Computed values

[HISS + one-dimensional multiphonon theory with HSE06 coupling] wurtzite zinc(II) oxide (#186), Zn-site Ir (Ir_Zn), total magnetic moment 2 μB for q = +1 and 3 μB for q = 0 (remark: a lower electronic state was found; one vibration describes it poorly; other routes probably dominate; such values missed their lab check badly, and real capture can be far faster): direct multiphonon-emission cross section for conduction-band electron capture at 300 K, q = +1 = 2.8e-22 cm²
[LDA] layered Ruddlesden-Popper perovskite Ca5Zr4O13, Cmc21 symmetry, no applied stress, a ≤ b in the frame of the ideal RP cell (remark: this method missed its lab check): lattice parameter along the a axis = 3.973 Å, lattice parameter b = 3.973 Å, c-axis length = 35.284 Å, formula unit volume Vfu = 278.29 Å^3